First-principles data

rev-vdW-DF2 run on monolayer PtSe2 on a polar monolayer of α-In2Se3-type Ga2Se3, 1×1 on 1×1 cells, the polar layer strained to fit, the polar layer's dipole towards PtSe2, which lies on its fourfold side (remark: not checked against measurements) finished: E_v vs. top-surface vacuum level = -5.075 eV, E_CBM − E_vac (top side) = -4.524 eV
r²SCAN+rVV10 run on clean (111) facet of Cu, reaction HfCp(NMe2)3 → C11H22HfN3* + H* (by C-H scission; HfCp(NMe2)3 = (cyclopentadienyl)tris(dimethylamido)hafnium) at a full inhibitor layer of butyl(dimethylamino)dimethylsilane (bound by SiMe2(nBu)(NMe2) → SiC8H20N* + ½ H2; 1.3 per nm²), less one molecule per cell,, 1.48 nm² of surface per supercell finished: TS bond length of the reacting C–H pair = 1.77 Å, TS bond length of the reacting H–Cu pair = 1.83 Å, TS bond length of the reacting C–Cu pair = 3.19 Å
scalar-relativistic LDA run on isolated Rh⁰–Hf⁰ atom pair, energies in the center-of-mass system, collision at zero impact parameter, lowest state found (remark: not checked against measurements; lacks spin-orbit coupling, which matters here) finished: minimum approach distance at an energy of 1 eV = 1.605 Å, minimum approach distance at an energy of 3 eV = 1.570 Å, minimum approach distance at an energy of 10 eV = 1.486 Å, minimum approach distance at an energy of 30 eV = 1.347 Å, minimum approach distance at an energy of 100 eV = 1.141 Å
HSE06 run on diamond cubic Si, Sc(Si), charge 0, spin 1/2, about Cs symmetry, nucleus: Si with 4 Si at 2.32 to 2.36 Å, 2.32 Å from the atom with the most spin (remark: sensitive to the k-mesh; rough, as it's sensitive to the k-mesh; the isotropic part lacks core polarization) finished: ²⁹Si a_iso = 7.98 MHz, axial spin-dipolar term b of the ²⁹Si A-tensor (A∥ = a_iso + 2b) = -2.66 MHz
transition-state theory on r²SCAN+rVV10 run on amorphous SiO2 with 4.1 OH per nm², reaction O-H* + SiMe(OMe)3 → O-SiMe(OMe)2* + MeOH (first ligand exchange), 1.45 nm² cell (remark: this method missed its lab check on barriers; one patch of a glass that a learned potential made) finished: common logarithm of the rate coefficient in s⁻¹ for reaction from the adsorbed state at T = 100 °C = -4.3, common logarithm of the rate coefficient in s⁻¹ for reaction from the adsorbed state at T = 200 °C = -0.8, common logarithm of the rate coefficient in s⁻¹ for reaction from the adsorbed state at T = 300 °C = 1.4, common logarithm of the rate coefficient in s⁻¹ for reaction from the adsorbed state at T = 400 °C = 3.0
RPBE//rev-vdW-DF2 run on NH* dissociation to H* and N* on the Si-terminated TaSi2(10-12) surface (remark: the surface itself rearranges) finished: E_TS − E_IS, with the adsorbed reactant as initial state = 1.52 eV
HSE06 run on monoclinic HfO2 (P21/c), Pd(Hf), lowest-energy configuration for each charge state (remark: not checked against measurements) finished: algebraically smallest eigenvalue of P_ij, the elastic dipole tensor, in the 0 charge state (positive if the crystal expands) = -11.3 eV, intermediate eigenvalue of the elastic dipole tensor in charge state 0 (positive for lattice expansion) = -2.3 eV, largest principal value of the elastic dipole tensor in charge state 0 (positive for lattice expansion) = 3.7 eV
r²SCAN+rVV10 run on silicon-doped Hf0.5Zr0.5O2 in the polar Pca2_1 phase, Si on 6.25% of cation sites, (111) film with ε_xx = ε_yy = -1% in the film plane, one Hf15Zr15Si2O64 SQS supercell, all polar units switched together via the tetragonal phase (remark: the tetragonal structure is distorted) finished: transition-state cell volume normalized per cation site = 33.37 Å³, calculated band-gap energy (at the transition state) = 4.43 eV
BEEF-vdW on rescaled rev-vdW-DF2 geometries run on atomic S on the Al/Ir-terminated IrAl(110) surface, 2.0 S atoms/nm², most stable site (remark: the same calculation in rev-vdW-DF2 missed its lab check on pure metals) finished: ΔE_S = E(S*) − E(*) − [E(H2S, gas) − E(H2, gas)] = -1.39 eV
transition-state theory on r²SCAN+rVV10 run on Si32P4O74 supercell representing PSG with Si/P = 8, reaction Si-O + HBr → Si-Br + H-O of one molecule with one Si-O bond, attack at the Si of one SiO4 unit, 1.62 Å bond taken as typical, leaving O shared by 2 Si with a bridging angle of 148° (remark: not checked against measurements; the glass is a bond-switching model; rough, as the saddle's unstable mode wasn't resolved; no tunnelling or back reaction) finished: decadic logarithm of the kinetic prefactor in s⁻¹ with the zero-point vibrational term at 900 °C = 11.9
r²SCAN+rVV10 run on octafluorocyclobutane adsorbed on Ru(0001), with a full layer of H in fcc hollows, non-dissociative adsorption, θ = 0.99 nm⁻² finished: shortest adsorbate-surface F(ads)···Ru(surf) contact (non-bonded) = 3.53 Å
CCSD(T)//ωB97X-D3(BJ) run on gas-phase oxidative-addition pathway from IrCl(CO)3 + H2 to IrH2Cl(CO)3 (remark: the same calculation in ωB97M-V missed its lab check on activation energies; its basis overbinds saddles with such heavy atoms, so the barrier is probably too low) finished: enthalpic barrier at 298 K from infinitely separated reactants along the singlet reaction path = 49.6 kJ/mol